Ti2PbC (space group P63/mmc) was studied in r²SCAN+SOC + Boltzmann transport (remark: the same calculation in r2SCAN missed its lab check), where its phonon-limited electrical resistivity along a at 673 K equals 40.3 μΩ-cm, its c-axis phonon-limited resistivity at 673 K equals 222 μΩ-cm and its directionally averaged electron-phonon resistivity at 673 K equals 55.5 μΩ-cm.